PtPd₃Ge₂Si₂ in No. 6
functional: PET-MAD-S 1.6 (machine-learned potential)
remark: without LO-TO splitting
top zone-centre optical mode: 338 cm⁻¹

B3AlN2Sb2 in Pmm2
functional: PET-OMAD-S (machine-learned potential)
remark: without LO-TO splitting
top zone-centre optical mode: 1459 cm⁻¹